First-principles data

r²SCAN predicts that RuPtRh₄Co₂Al₈ (space group #10) (remark: doubtful: a label or description may not fit the structure that was computed) has an energy of mixing from RuRh2CoAl4 and PtRh2CoAl4 in the R-3m structure of -8.352 meV/atom.